* tetragonal CsK₄AuSn₄ (I4̄, No. 82): HSE06 hybrid DFT calculated band gap Eg 1.23 eV